First-principles data

| formula | case | functional | remark | result |
|---|---|---|---|---|
| O interstitial in amorphous Ga-Zn-O (Ga:Zn = 1:2) | at a site where it rests at charge 0 as a peroxide ion, with O bonded to Ga at 1.90 Å, Zn at 2.08 Å, and O bonded to Zn at 1.92 Å, Zn at 1.98 Å | HSE06 (relaxed in HSE06) | a learned potential made the glass; not checked against measurements, and a related check on crystals missed; the RPA puts such levels lower in energy; one site in one model | E_CBM - E(0/2-) 1.07 eV |
| Cl_O in amorphous In-Zn oxide (In:Zn = 5:1) | at an O site originally bonded to Zn at 1.93 Å, In at 2.10 Å, In at 2.14 Å | DD-PBE0 | a learned potential made the glass; not checked against measurements; one site in one model; includes a lasting rearrangement of the glass | E_CBM - E(+/-) -1.19 eV |
| (O2)_i in a-InZnO (In:Zn = 1:2) | at a site beside a void where it rests at charge 0 as a triplet O2 molecule, with O bonded to In at 2.52 Å, In at 2.55 Å, and O bonded to Zn at 2.49 Å | DD-PBE0 | a learned potential made the glass; not checked against measurements, and a related check on crystals missed; one site in one model | E_CBM - E(0/-) 1.08 eV |
| oxygen vacancy in low-density amorphous InGaZnO4 (4.75 g/cm³) | 168-atom sample no. 4 | HISS | a learned potential made the glass; not checked against measurements; corrected for the glass's own relaxation | energy separation E_C − E_T for the +2/0 transition between the lowest-energy sites of the two charge states 0.35 eV |